Calculated properties

CuAu-ordered copper aluminum selenide was studied in r2SCAN, where its net magnetic moment μ equals 0.00 Bohr magnetons per atom.